DFT results

At the r2SCAN+SOC level, Sc3Sb2Se [Immm] (-2.4% uniaxial strain along [100]) shows an electronic DOS in a window of about ±0.2 eV centered on the Fermi energy of 0.363 states/eV per atom, a strain energy of 4.263 meV/atom and a σ (uniaxial, tension positive) of -2.434 GPa.